crystal, symmetry, system, functional, formation energy [eV per atom]
CsPd2InGe, P4/nmm, no spin, r2SCAN+rVV10, -0.40
RbYSe2, R-3m, -, r²SCAN, -2.04
Al15Ti8O36(AsO4), "Pm, #6", -, HSE06, -3.05
PbGeO4, "I41/a, #88", -, r2SCAN+rVV10, -1.41